Calculated properties

In8GaSi [#1]; DFT-PBEsol (remark: doubtful: the cell and its end members may not have kept one structure); alloy formation enthalpy from the P-1 parent compounds In4Ga and In4Si: 7.759 meV per atom